Calculated properties

* orthorhombic MnVBC (Cmcm, No. 63): r2SCAN modulus of rigidity 203 GPa, Young's modulus of elasticity 484 GPa
* cubic K2NaCrF6 (potassium sodium chromium fluoride) (Fm-3m, No. 225): r2SCAN modulus of rigidity 31 GPa, Young's modulus of elasticity 78 GPa
* monoclinic ThGeF8 (Cm, No. 8): r2SCAN+rVV10 modulus of rigidity 17.3 GPa, Young's modulus of elasticity 44.4 GPa
* cubic Th2BiTe (thorium bismuth telluride) (Fm-3m, No. 225): r2SCAN modulus of rigidity 49 GPa, Young's modulus of elasticity 123 GPa
* orthorhombic intermetallic DyPdGa2 (Cmcm, No. 63): PBE modulus of rigidity 48.1 GPa, Young's modulus of elasticity 124 GPa
* trigonal ZrSiC2 (P3m1, No. 156): r2SCAN modulus of rigidity 128 GPa, Young's modulus of elasticity 317 GPa
* orthorhombic ScPt2Ge (scandium platinum germanide) (Cmcm, No. 63): r2SCAN modulus of rigidity 62 GPa, Young's modulus of elasticity 166 GPa
* HfZr2W6 (I41/amd): r2SCAN modulus of rigidity 96.1 GPa, Young's modulus of elasticity 253 GPa
* tetragonal Ca3NpN4 (calcium neptunium nitride) (I4/mmm, No. 139): r2SCAN modulus of rigidity 80.7 GPa, Young's modulus of elasticity 199 GPa
* orthorhombic intermetallic ScPt (Pnma, No. 62): r2SCAN modulus of rigidity 39 GPa, Young's modulus of elasticity 106 GPa
* monoclinic UO3 (uranium oxide) (C2/m, No. 12): r2SCAN modulus of rigidity 40 GPa, Young's modulus of elasticity 103 GPa
* tetragonal intermetallic ScMg5Au4 (P4/m, No. 83): r2SCAN modulus of rigidity 31 GPa, Young's modulus of elasticity 84 GPa
* cubic Cs2PdF6 (cesium palladium fluoride) (Fm-3m, No. 225): r2SCAN+rVV10 modulus of rigidity 8 GPa, Young's modulus of elasticity 22 GPa
* EuMg (Cmcm): PBE modulus of rigidity 13 GPa, Young's modulus of elasticity 33 GPa
* NiF2 (P-31m): r2SCAN+rVV10 modulus of rigidity 48.4 GPa, Young's modulus of elasticity 129 GPa; vs experiment: NiF2 (P42/mnm): shear modulus = 45.9 GPa
* rhombohedral LiSbF6 (R-3, No. 148): r2SCAN modulus of rigidity 20 GPa, Young's modulus of elasticity 44 GPa